Simulation summary

With r2SCAN meta-GGA, we obtain for the (111) surface of Hf3TaRu4 in P4/mmm a work function of 4.0 eV.

Calculations on orthorhombic ordered Ga0.5Al0.5Cl2 in Pnna with r2SCAN+rVV10 yield a magnetic moment of 0.0 μB/atom.

Calculations on tetragonal CaFe4Al8(111) surface in I4/mmm with r2SCAN meta-GGA yield an E_surf of 1.6 J/m².

With r2SCAN meta-GGA, we obtain for orthorhombic CuSbSe in Pnma a volume per atom of 25 Å³/atom.

As measured, Y2W3O12 (Pbcn) has a formation enthalpy of -4740 kJ/mol. Calculations on orthorhombic yttrium tungstate with r2SCAN+U yield an enthalpy of formation of -2.8 eV per atom.

With HSE06 hybrid DFT, we obtain for Tm2GeO5 in Pnma (remark: 4f levels left out) a calculated energy gap of 5.5 eV.

Calculations on tetragonal Mg15NiS16 in I4/mmm (without spin polarization) with r2SCANh yield a volume per atom of 17 Å³/atom.

Calculations on trigonal Sc6O in P-31m with DFT (PBEsol) yield a bulk elastic modulus of 72 GPa.

Calculations on tetragonal LuAg16In7B8S32 in I-4 with HSE06 hybrid DFT yield a magnetic moment of 0.0 μB/atom.

Calculations on triclinic AlW3O8 in P-1 with r2SCAN+U yield an elastic shear modulus of 105 GPa and an elastic modulus (E) of 273 GPa.

Calculations on Ga2AlAsSe3 in Cm (start: r²SCAN) with G0W0 from r2SCAN yield a smallest direct quasiparticle gap from G0W0 on top of r2SCAN of 1.78 eV and a r2SCAN-based G0W0 direct–fundamental gap difference of 0.11 eV.

With r2SCAN meta-GGA, we obtain for orthorhombic BaAg2GeTe4(001) surface in I222 an E_surf of 0.3 J/m².